Compound; Case; Theory; Remark; Solution energy at the solubility limit [eV]; Solute misfit volume [Å³ per solute atom]; Binding energy E_b of the most strongly bound adjacent solute–vacancy pair [eV]
tetragonal yttrium disilicide; Al in dilute solid solution; DFT (r2SCAN); it replaces Si; -0.11; 3.4; -0.01